{"compound": "CH3C(CH)OH(ads) → CH3C(CH)O(ads) + H(ads) on the Ir(111) surface", "method": "RPBE//rev-vdW-DF2", "remark": "not checked against measurements", "reaction energy (each species adsorbed separately) [eV]": -0.68}
{"compound": "pristine TiN(100)", "system": "reaction InMe3 → C3H8In* + H* (by C-H scission, on the surface's metal atoms; InMe3 = trimethylindium), A = 1.16 nm² per cell", "method": "rev-vdW-DF2//r2SCAN+rVV10", "remark": "not checked against measurements", "reaction energy (from the separated reactants to the adsorbed products) [eV]": -0.01}
{"compound": "amorphous Si3N4 surface with 4.3 NH2 nm⁻² and 4.3 NH nm⁻²", "system": "reaction N-H* + MoCp2H2 → N-MoH2(C5H5)* + CpH (MoCp2H2 = bis(cyclopentadienyl)dihydridomolybdenum) at a full inhibitor layer of acetylacetone (enol) (bound by Hacac + NH2* → C5H7O2* + NH3; 3.4 per nm²), less one molecule per cell,, A = 1.16 nm² per cell", "method": "optB88-vdW//r2SCAN+rVV10", "remark": "not checked against measurements; its edge-sharing tetrahedra may be unusually reactive; one patch of a glass that a learned potential made; the slab has a lower form", "reaction energy (from the separated reactants to the adsorbed products) [eV]": 2.04, "reaction energy (from the separated reactants to the separated products) [eV]": 1.67}
{"compound": "reaction Ti(CH3CH(CH3)O)2* → Ti(CH3CH(CH3)O)* + CH3CH(CH3)O* on Si-terminated C49-TiSi2(021) (axes a < c < b)", "method": "r2SCAN+rVV10//rev-vdW-DF2", "remark": "this method puts whole depositions too far uphill; the surface itself rearranges", "reaction energy (each species adsorbed separately) [eV]": -0.31}
{"compound": "reaction SiC* → C* + Si* on Co/Si-terminated CoSi(100)", "method": "r2SCAN+rVV10//rev-vdW-DF2", "remark": "not checked against measurements; the surface itself rearranges; the slab's lower magnetic state isn't used", "reaction energy (each species adsorbed separately) [eV]": 0.74}
{"compound": "decomposition of adsorbed CH3CH2CHC to adsorbed CH3CHCHC and adsorbed H on silicon-terminated TiSi(210) (indexed with b < c < a)", "method": "RPBE//rev-vdW-DF2", "remark": "not checked against measurements", "reaction energy (each species adsorbed separately) [eV]": 0.08}
{"compound": "reaction Ru(cod)* + O* → Ru* + cyclo[CH(O)CH2CH2CHCHCH2CH2CH]* on Ru(0001)", "system": "cod: 1,5-cyclooctadiene", "method": "r2SCAN+rVV10//rev-vdW-DF2", "remark": "this method puts whole depositions too far uphill", "reaction energy (each species adsorbed separately) [eV]": 0.84}
{"compound": "splitting of molecularly adsorbed Si2 into 2 Si adatoms on Al/Sc-terminated Al3Sc(111)", "method": "r2SCAN+rVV10//rev-vdW-DF2", "remark": "not checked against measurements", "reaction energy (each species adsorbed separately) [eV]": -1.01}
{"compound": "otherwise H-covered Si(001)-2×1 with rebonded SB steps", "system": "reaction SiHCl3(g) → SiCl3* + H* (dissociative adsorption) at the two atoms of the upper terrace's last dimer (bare Si and bare Si), 4.73 nm² cell", "method": "HSE06-D3(BJ)//r2SCAN+rVV10 with a ωB97M-V cluster correction", "remark": "not checked against measurements", "reaction energy (from the separated reactants to the product) [eV]": -2.59}
{"compound": "otherwise clean Ge(001)-2x1 strained in plane by −1.5%", "system": "reaction SiH2* → SiH* + H* (decomposition of an adsorbed fragment; the group's H moves to a surface Ge atom that is two bonds from its site) bridging the two atoms of one dimer (Ge and Ge), A = 2.48 nm² per surface cell", "method": "r2SCAN+rVV10", "remark": "not checked against measurements", "reaction energy [eV]": 0.32}
{"compound": "reaction CHCCHCCH* → CHCCH* + CHC* on Si-terminated PtSi(011) (axes b < a < c)", "method": "rev-vdW-DF2", "remark": "not checked against measurements", "reaction energy (each species adsorbed separately) [eV]": 0.59}
{"compound": "*SiClF3 → *SiF3 + *Cl on NiSi2(111) (Si-terminated)", "method": "RPBE//rev-vdW-DF2", "remark": "not checked against measurements", "reaction energy (each species adsorbed separately) [eV]": -0.63}